Simulation summary

crystal; case; theory; remark; effective correlation energy U [eV]
O at an interstitial site in low-density amorphous InGaZnO4, ρ = 5.24 g cm⁻³; at a site where it rests at charge 0 as a peroxide ion, with O bonded to In at 2.14 Å, In at 2.15 Å, and O bonded to Zn at 2.04 Å, In at 2.28 Å; DFT-HSE06; "a learned potential made the glass; not checked against measurements, and a related check on crystals missed; a single hole may be bound too weakly; one site in one model; includes a lasting rearrangement of the glass"; -0.96